Computed values

## fluorinated monoclinic HfO2(-111), with 18.3 F per nm², Si atom (bonded to 2 H and 2 N) of intact adsorbed SiH2(NHtBu)2, coverage 0.76 per nm²
r2SCAN on r2SCAN+rVV10 geometries results
remark: the surface is metastable, as it has a lower form; a bond of the surface opens
Bader charge of Si (ground state): 2.88 e
Bader charge of Si (with the core hole, counting its charge): 2.49 e
adsorbate's gain of Bader electrons with the core hole (which overstates the charge transfer): 0.13

## alpha-Al2O3, Cr incorporated on the Al sublattice (Cr_Al), charge +1, spin 1, about C1 symmetry, nucleus: Al with 6 O at 1.83 to 2.01 Å, 2.83 Å from the atom with the most spin, mean of 2 alike
hybrid DFT (HSE06) results
remark: the sign means little, as η is near 1
quadrupole coupling eQVzz/h of ²⁷Al: -2.24 MHz
field-gradient asymmetry η: 0.96

## AlN, Au incorporated on the Al sublattice (Au_Al), M_tot = 2 μ_B at q = +2, M_tot = 3 μ_B at q = +1
hybrid DFT (HSE06) results
mass-weighted displacement ΔQ between the charge states (+2/+1): 3.61 amu^½ Å
largest displacement of an atom between the charge states (+2/+1): 0.27 Å

## P substituting for Si at the coincidence interface of tetragonal WSi2(110) with Si-terminated 3C-SiC(111), one solute atom per 0.71 nm², matched at 4:9 surface cells, rotated by 0.2°, SiC strained by -1.7% and -2.5%
DFT (r2SCAN) results
remark: this method missed its lab check; an idealized interface, with no sites tried inside the SiC; includes a transfer of charge that parted faces wouldn't have
Rice-Wang change in the work of separation per solute atom (negative if embrittling) (solute on the SiC fracture surface): -0.33 eV
change in the work of separation per area (solute on the SiC fracture surface): -0.07 J/m²

## ZrSi2 (Cmcm), freestanding 0.84-nm-diameter nanowire oriented along the [001] direction, 12-atom Zr4Si8 repeat unit, axial transport at 300 K
RPBE on rescaled r2SCAN geometries results
remark: not checked against measurements
ballistic conductance (Fermi level shifted by -0.2 eV): 2.53 G₀
ballistic conductance (Fermi level shifted by -0.1 eV): 2.49 G₀
ballistic conductance (Fermi level shifted by +0.1 eV): 3.21 G₀
ballistic conductance (Fermi level shifted by +0.2 eV): 2.71 G₀

## GaN(0001) at θ(F) = 0.75 ML with respect to top-layer Ga, ligand transfer F* + Hacac → acac* + HF, which hands acac to a top Ga atom (originally bonded to 3 N and 3 F), 1.40 nm² supercell
ωB97M-V//r2SCAN+rVV10 results
remark: not checked against measurements; the polar slab has an unscreened field
energy of the most strongly bound state found (relative to the separated reactants): -3.14 eV

## monoclinic ZrO2, Pt incorporated on the Zr sublattice (Pt_Zr), total magnetic moment 1 μB for q = -1 and 0 μB for q = -2, metastable configuration at q = -1
HISS + one-dimensional multiphonon theory with HSE06 coupling results
remark: one charge is never the lowest (negative U); the host also self-traps holes; from an extrapolated curve; other routes probably dominate; such values missed their lab check badly, and real capture can be far faster
direct multiphonon capture cross-section at 300 K (hole capture at charge -2): 9.1e-23 cm²

## ZnInGaO4 (R3m), As on In's site, ordered model, neutral
r2SCAN + T-matrix results
remark: not checked against measurements; the real, disordered material conducts heat much less well
lowest resonant phonon-scattering frequency (sharp or broad, from the scattering phase shifts): 2.6 THz